Calculated properties

Task: estimate the optB88-vdW//rev-vdW-DF2 result for the elementary step SiH₂F₂* → SiH₂F* + F* at the Ni/Si-terminated (111) surface of NiSi (remark: the same calculation in rev-vdW-DF2 missed its lab check).
Answer: activation barrier relative to the adsorbed reactant 0.68 eV and transition-state energy relative to the gas-phase reactant 0.35 eV

Task: estimate the DFT (LDA) result for polar orthorhombic (Pca21) ZrO2 with Y on 12.5% of the cation sites and compensating vacancies on 3.12% of the O sites (stress-free, one quasi-random Zr28Y4O62 cell, single domain, axis 1 the long one and 3 along the polarization as counted from fluorite) (remark: not checked against measurements; a more distorted form of the stress-free polar phase is lower).
Answer: stiffness coefficient C11 333 GPa, stiffness coefficient C22 376 GPa, stiffness coefficient C33 386 GPa, stiffness coefficient C23 142 GPa, stiffness coefficient C13 132 GPa and stiffness coefficient C12 157 GPa

Q: What does DFT-r2SCAN give for Re on Au's site at the intrinsic stacking fault on (111) in Au in Fm-3m (remark: this method missed its lab check)?
A: The Δγ per 1% of sites (dilute random solution estimate) is 6.0 mJ/m².

Task: estimate the PBEsol on HSE06 geometries result for interstitial H (charge +1; 0.5 Å into the amorphous SiO2 from the interface; nearest its centre are H at 0.0 Å, O at 1.0 Å and O at 1.5 Å) in a stack of SiO₂/4H-SiC(11̄00) stack (remark: atoms' shifts narrowly missed their lab check; one small model of the interface).
Answer: defect-induced initial-state O 1s core-level shift for one atom 1.0 Å from the defect center 2.69 eV, defect-induced initial-state O 1s core-level shift for one atom 1.5 Å from the defect center 1.53 eV, defect-induced initial-state C 1s core-level shift for one atom 2.2 Å from the defect center 1.09 eV, defect-induced initial-state Si 2p core-level shift for one atom 2.4 Å from the defect center 1.18 eV, defect-induced initial-state Si 2p core-level shift for one atom 2.5 Å from the defect center 0.74 eV and defect-induced initial-state Si 2p core-level shift for one atom 2.6 Å from the defect center 0.88 eV

Q: What does DFT-r2SCAN give for an O atom (bonded to 2 In and 1 Ga at 1.79 to 2.21 Å) in amorphous In-Ga-Zn oxide (In:Ga:Zn = 1:2:1) (defect-free, quenched sample 3) (remark: such values missed their lab check; a learned potential made the glass)?
A: The ¹⁷O C_Q is 3.95 MHz and the electric-field-gradient (EFG) asymmetry η is 0.89.

Q: What does ωB97M-V//r²SCAN+rVV10 give for the etch step *Ga + *AsH2 + HCl(g) → *Ga-Cl + AsH3(g) (HCl turning AsH2 into AsH3; once the site has reacted with 1 HCl) on GaAs(110), with one OH on each top Ga and one H on each top As (1.35 nm² cell) (remark: not checked against measurements; a barrierless path may exist; a better way to the gas may need less; a higher saddle may lie on the way; a lower path may exist; a surface atom is also pulled from its site; other bonds change too; the saddle covers only a later part of the step; the surface is metastable, as it has a lower form)?
A: The effective barrier including desorption, defined as the largest rise from any state to a later state is 0.73 eV.

Q: What does r²SCAN+rVV10 give for the etch step (*Si)2SiCl2 + HCl(g) → (*Si)SiCl3 + *SiH (HCl breaking the Si-Si back bond; once the site has reacted with 1 HCl) on Si(111) with every top Si atom bearing a single Cl (cell area 1.15 nm²) (remark: not checked against measurements; includes the strain of a crowded layer)?
A: The E_ads before reaction (negative = bound) is -0.16 eV and the energy change from the separated reactants to the product is 0.11 eV.

Q: What does r²SCAN+rVV10 on rescaled rev-vdW-DF2 geometries give for subsurface O interstitial at the Si-terminated TaSi₂(101̄2) surface (oxygen overlayer of 4.9 atoms/nm² (5 per cell), most loosely bound atom at its most stable interstitial site within a depth of 2.15 Å, others left adsorbed) (remark: the same calculation in rev-vdW-DF2 missed its lab check on pure metals)?
A: The ΔE relative to on-surface O is 0.94 eV.

Task: estimate the PBEsol ΔSCF on r²SCAN geometries result for the C_{N}–V_{N} complex in BN in F4̄3m (charge 0, atom: C with 4 B at 1.51 to 1.58 Å, part of the defect) (remark: such values missed their lab check).
Answer: ΔEB(C 1s) relative to C_N (q = -1) 0.95 eV

Q: What does RPBE//rev-vdW-DF2 give for the reaction SiHN(CH3)2* → SiN(CH3)2* + H* on Si-terminated C49-TiSi2(021) (axes a < c < b)?
A: The activation barrier relative to the adsorbed reactant is 0.23 eV.

Task: estimate the DFT-r2SCAN result for Mo in Im3̄m (under uniaxial strain perpendicular to (100), in-plane lattice parameters fixed) (remark: past the first instability in r2SCAN).
Answer: spacing of the Mo-Mo neighbours stretched most by the load at 30% strain in tension 4.097 Å and spacing of the Mo-Mo neighbours stretched most by the load at 33% strain in tension 4.191 Å

Q: What does PBE0-D3(BJ) give for the gas-phase reaction WF3 → WF2 + F (remark: spin-orbit coupling is treated only roughly; a ground state's spin is unsure)?
A: The ΔrH(298 K) is 544.1 kJ/mol and the entropy change of the reaction at 298 K and 1 bar is 111 J/(mol K).

Task: estimate the DFT-r2SCAN result for an O atom (bonded to 3 In and 1 Ga at 1.91 to 2.25 Å) in amorphous In-Ga-O with In:Ga = 1:1 (quenched structure 1, no defects) (remark: such values missed their lab check; a learned potential made the glass).
Answer: ¹⁷O C_Q 3.02 MHz and electric-field-gradient (EFG) asymmetry η 0.42

Task: estimate the r²SCAN-D4/SMD//B3LYP-D4 result for the Si-N bond-breaking reaction of the SiON model cluster Si(OSiH₃)₂(NH₂)-NHSiH₃ by acid hydrolysis with H₃O⁺ as the aqueous etchant (3 additional explicit water molecules, 1 M etchant, associative mechanism) (remark: this method missed its lab check; the change with temperature is unreliable; ωB97M-V's Si-N barriers are far below those from measured etch rates).
Answer: log₁₀(k_TST/s⁻¹) per bond (80 °C, [etchant] = 1 M) 7.4 and log₁₀(k_TST/s⁻¹) per bond (160 °C, [etchant] = 1 M) 6.4

Task: estimate the PBEsol ΔSCF on r²SCAN+rVV10 geometries result for a Cl atom (bonded to Mo, and to Zn of the surface) of intact adsorbed MoO2Cl2 on bare amorphous InGaZnO4 (coverage 0.86 per nm²) (remark: its lab check passed, but had no case like this; one small patch, and a learned potential made the glass; partly dissociated, with a bond stretched by over 18%; at best metastable, as a reacted form is lower).
Answer: Cl 2p3/2 binding energy (referenced to the vacuum level of the adsorbate-free surface, calibrated to one measured line) 205.29 eV

Task: estimate the scalar-relativistic MP2 result for an isolated pair of neutral Co and Nb atoms (lowest electronic state found, head-on collision, by centre-of-mass energy) (remark: not checked against measurements).
Answer: minimum approach distance at an energy of 100 eV 0.991 Å, minimum approach distance at an energy of 300 eV 0.795 Å, minimum approach distance at an energy of 1000 eV 0.598 Å and minimum approach distance at an energy of 3000 eV 0.4173 Å